First-principles data

Calculations on K2NiSb2 in Cmcm with r2SCAN+rVV10 yield a Bader partial charge averaged over K sites of 0.76 e, a Bader partial charge averaged over Ni sites of -0.24 e and a Bader partial charge averaged over Sb sites of -0.64 e.
With r2SCAN+rVV10, we obtain for BaSr3Ni2 in C2/m a Bader partial charge averaged over Ba sites of 0.68 e, a Bader partial charge averaged over Sr sites of 0.65 e and a Bader partial charge averaged over Ni sites of -1.32 e.
With r2SCAN+rVV10, we obtain for Ag₂SiTe₃ in No. 36 a Bader partial charge averaged over Ag sites of 0.15 e, a Bader partial charge averaged over Si sites of 0.86 e and a Bader partial charge averaged over Te sites of -0.38 e.
With r2SCAN meta-GGA, we obtain for CePdGeH in P4/nmm a free-carrier plasma frequency of 3.32 eV, a square root of the mean-square Fermi velocity of 3.53 ×10⁵ m/s, a figure of merit ρ0λ of 17.0 ×10⁻¹⁶ Ω m², a lowest plasma frequency ωp of 2.54 eV, a max. plasma freq. of 3.66 eV and a resistivity × MFP along the best axis of 14.0 ×10⁻¹⁶ Ω m².
With r2SCAN meta-GGA, we obtain for SrYb₄Si₅O₁₇ in No. 11 an atomic volume of 12.9 Å^3/atom.
With r2SCAN meta-GGA, we obtain for Co₃FeN₄ in No. 121 a Vzz(Fe) of -0.98 ×10²¹ V/m², an asymmetry parameter of the electric field gradient at Fe of 0.00, a Vzz(N) of -0.56 ×10²¹ V/m², an asymmetry parameter of the electric field gradient at N of 0.11, a magnitude of CQ(N) of 0.275 MHz and a highest pure quadrupole resonance frequency of nitrogen of 0.214 MHz.
With r2SCAN meta-GGA, we obtain for Sm₂GeB₂O₈ in No. 60 a magnitude of CQ(B) of 0.601 MHz and a highest pure quadrupole resonance frequency of boron of 0.306 MHz.
With r2SCAN meta-GGA, we obtain for Mg₃CoAl₃Si₂ in No. 189 a free-carrier plasma energy without interband screening of 4.72 eV, a minimum unscreened ħω_p over polarizations of 2.90 eV, a lowest plasmon excitation energy of 16.07 eV, a solar absorptance at zero transmittance of 41 %, a T_vis of a 10 nm film of 13 % and a spectral width of the hyperbolic regime of 0.31 eV.
With r2SCAN meta-GGA, we obtain for RbKRe₂O₈ in No. 12 an E_form of -2.01 eV per atom.
Calculations on MnCo₂Ni₈ in No. 12 with r2SCAN meta-GGA yield a maximum ρλ over the transport axes of 12.1 ×10⁻¹⁶ Ω m² and a current spin polarisation P of 79 %.
With r2SCAN meta-GGA, we obtain for RuRhAl₂ in No. 123 an atomic volume of 13.2 Å^3/atom.
With r2SCAN meta-GGA, we obtain for Pt₃Ge₂Si₂ in No. 12 a Vzz(Ge) of 9.62 ×10²¹ V/m², an asymmetry parameter of the electric field gradient at Ge of 0.05, a magnitude of CQ(Ge) of 45.6 MHz, a highest pure quadrupole resonance frequency of germanium of 7.60 MHz, a Vzz(Si) of -1.89 ×10²¹ V/m² and an asymmetry parameter of the electric field gradient at Si of 0.71.